Q: What does r²SCAN molecular dynamics give for the recoil ejection of H2O from the surface of initially bare amorphous InGaZnO4, then with 6.0 HCl per nm² added (single trajectory, recoil energy 2.936 eV, whole H2O group kicked along the outward surface normal, 1 O–Ga bond to the surface, group's O atom 1.87 Å below the topmost atom, 1.16 nm² cell, 0 K) (remark: may be off, as the trajectory didn't conserve energy well; a learned potential made the glass)?
A: The H2O kinetic energy perpendicular to the surface at 140.8 fs is 0.27 eV, the H2O kinetic energy perpendicular to the surface at 169.3 fs is 0.28 eV and the H2O kinetic energy perpendicular to the surface at 197.8 fs is 0.27 eV.

Q: What does r²SCAN molecular dynamics give for the recoil ejection of H2O from the surface of rearranged form of bare monoclinic HfO2(001), then modified (added HCl: 11.4 per nm²) (single trajectory, recoil energy 1.796 eV, whole H2O group kicked along the outward surface normal, 1 O–Hf bond to the surface, group's O atom 2.31 Å below the topmost atom, 1.06 nm² cell, 0 K) (remark: may be off, as the trajectory didn't conserve energy well)?
A: The H2O kinetic energy perpendicular to the surface at 161.8 fs is 0.12 eV.